Computed values

formula; symmetry; method; result; experimental value
Ga₂Y₄O; I4/mmm; r2SCAN; "imaginary part of the dielectric constant due to interband transitions at 0.5 eV 23; imaginary part of the dielectric constant due to interband transitions at 0.75 eV 33; imaginary part of the dielectric constant due to interband transitions at 1 eV 34; imaginary part of the dielectric constant due to interband transitions at 1.25 eV 32; imaginary part of the dielectric constant due to interband transitions at 1.5 eV 27; imaginary part of the dielectric constant due to interband transitions at 2 eV 15"; -
Pt₂CoTe₆; P3̄1m; r²SCAN+rVV10; "average Bader volume per Co atom 12.3 Å3; average Bader volume per Pt atom 21.0 Å3; average Bader volume per Te atom 27.2 Å3"; -
TaNbRuRh; I-4m2; r2SCAN; "imaginary part of the dielectric constant due to interband transitions at 3 eV 24; imaginary part of the dielectric constant due to interband transitions at 5 eV 15"; -
CoCl₂ (cobaltous chloride); I4̄3m; r²SCAN+U+rVV10; "largest sphere-integrated spin magnetisation 2.57 Bohr magnetons; energy of the lowest competing magnetic order relative to the lowest altermagnetic order -8.4 meV per magnetic atom"; CoCl2 (rhombohedral, R-3m): ordered moment 3.1 μB (for Co, neutron diffraction)
Bi₂PdRh; P3̄m1; r2SCAN; "minimum Rh–Bi interatomic distance 2.79 angstrom; minimum Rh–Pd interatomic distance 2.83 angstrom"; -
Co₂SrSbF₈; P1̄; r²SCAN+U; "mean net atomic charge of Sr from Bader analysis 1.72 e; mean net atomic charge of Co from Bader analysis 1.22 e; mean net atomic charge of Sb from Bader analysis 2.27 e; mean net atomic charge of F from Bader analysis -0.80 e"; -
NaRb₂OBr; P4/mmm; r²SCAN+rVV10; "Na NQCC (absolute value) 14.7 MHz; highest Na NQR frequency 7.36 MHz; electric field gradient V_zz at O 2.89 ×10²¹ V/m²; (V_xx − V_yy)/V_zz at the O site 0.00; O NQCC (absolute value) 1.79 MHz; highest O NQR frequency 0.536 MHz"; -
PbBa₂As₂O₆; R3̄m; r2SCAN; calculated band gap 2.99 eV; -